First-principles data

a single In adatom at an A step (with a square microfacet) of Ag(111); transition-state theory on RPBE with r2SCAN+rVV10's prefactor (remark: the same calculation in r2SCAN+rVV10 missed its lab check on barriers; only a scale, as the barrier is under 3 kT); rate per path of hopping on the terrace (25 °C) 3e+11 s⁻¹; rate per path of hopping on the terrace (100 °C) 3.7e+11 s⁻¹; rate per path of hopping on the terrace (250 °C) 4.8e+11 s⁻¹; rate per path of hopping on the terrace (400 °C) 5.6e+11 s⁻¹
isolated Zn adatom at the B-type step (triangular microfacet) on Cu(111); transition-state theory on r2SCAN+rVV10 (remark: this method missed its lab check on barriers; only a scale, as the barrier is under 3 kT); rate per path of hopping on the terrace (25 °C) 2.3e+11 s⁻¹; rate per path of hopping on the terrace (100 °C) 3.4e+11 s⁻¹; rate per path of hopping on the terrace (250 °C) 5.3e+11 s⁻¹; rate per path of hopping on the terrace (400 °C) 6.7e+11 s⁻¹
single Cu adatom at a square-microfacet (A-type) step on the Pd(111) surface; transition-state theory on r2SCAN+rVV10 with PBEsol's prefactor (remark: this method missed its lab check on barriers; the slab's magnetism may be an artefact); rate per path of hopping on the terrace (25 °C) 1.5e+10 s⁻¹; rate per path of hopping on the terrace (100 °C) 4.2e+10 s⁻¹